First-principles data

Task: estimate the PBE result for TiWC (#160).
Answer: formation energy -0.42 eV/atom

Q: What does PBEsol give for ordered Cd0.5Hg0.5S (#156)?
A: The formation energy is -0.39 eV/atom.